Simulation summary

We ran AK13 on beryllium selenide (BeSe) (No. 129) and found that its calculated band gap is 4.05 eV. Measurements on BeSe (adamantine, F-43m) find a band gap of 4.3 eV (300 K).